Computed values

With HSE, we obtain for an O vacancy (charge +1; the missing O was bonded to 2 In, 1 Ga and 1 Zn; nearest metals In at 1.9 Å, Zn at 2.3 Å, In at 2.8 Å, Ga at 3.3 Å and Ga at 3.4 Å) in InGaZnO₄ quenched into the amorphous state at 270 K ps⁻¹ (remark: not checked against measurements; a learned potential made the glass; it may ionize in a larger cell) an energy measured from the midpoint of the two neighbouring charge states' energies (never thermodynamically stable if positive) of 0.19 eV.
With transition-state theory on optB88-vdW//r2SCAN+rVV10, we obtain for RuO4 adsorbed on a full inhibitor layer of octylphosphonic acid (bound by OctPO3H2 + OH* → PC8H18O3* + H2O; 4.1 per nm²), less one molecule per cell, on amorphous SiO₂ with 4.1 OH per 100 Å² of surface (1.45 nm² surface unit cell) (remark: not checked against measurements; one patch of a glass that a learned potential made; the reference layer relaxed to a lower form; the slab has a lower form; with estimated vibrations) an Arrhenius Ea for molecular desorption at 250 °C of 0.48 eV, a lg(k_des/s⁻¹), molecular desorption, T = 150 °C of 9.7, a lg(k_des/s⁻¹), molecular desorption, T = 250 °C of 10.8 and a lg(k_des/s⁻¹), molecular desorption, T = 350 °C of 11.5.
Calculations on N2 adsorbed on hydroxylated monoclinic HfO2(-111), with 2.3 terminal OH, 2.3 bridging OH and 2.3 H2O per nm² (coverage 0.76 per nm², intact) with r2SCAN+rVV10 yield a net atoms-in-molecules (Bader) charge on the adsorbate of -0.01 e and a vacuum level shift upon adsorption of -0.11 eV.